We ran r²SCAN+rVV10 on a-Si–Al–O–N (23.7 at.% Si, 13.9 at.% Al, 50.5 at.% O and 11.9 at.% N) (remark: a learned potential made the glass) and found that its average Born dynamical charge of aluminum is 2.72 e, its average Born dynamical charge of nitrogen is -2.07 e, its average Born dynamical charge of oxygen is -1.76 e and its average Born dynamical charge of silicon is 3.20 e.